formula & symmetry & method & ΔE (vs. Pm-3m phase) [meV/atom] \\
\hline
PbZrO3 & Amm2 & DFT (PBEsol) & -46.00 \\
As & P63/mmc & DFT-LDA & 164.4 \\